compound	symmetry	functional	degree of current spin polarization (negative when minority-spin dominated) [%]	minimum directional plasma frequency [eV]	intraband plasma frequency maximised over crystal directions [eV]	bulk resistivity times mean free path, ρ0λ [10⁻¹⁶ Ω m²]	resistivity–mean free path product along the most favorable axis [10⁻¹⁶ Ω m²]	highest ρλ among the transport axes [10⁻¹⁶ Ω m²]
TaCoSi (tantalum cobalt silicide)	Pnma	r2SCAN meta-GGA	0.00	1.18	1.75	55.0	41.2	75.6
intermetallic Zr₆Cu₁₆Al₇	Fm3̄m	r2SCAN meta-GGA	0.00	2.07	2.07	30.6	30.6	30.6
AuBe5-type ZrNi₅	-	r2SCAN meta-GGA	17	2.67	2.67	18.6	18.6	18.6
intermetallic NiCuZn₂	P4/mmm	r2SCAN meta-GGA	0.00	6.60	8.75	8.2	6.6	9.3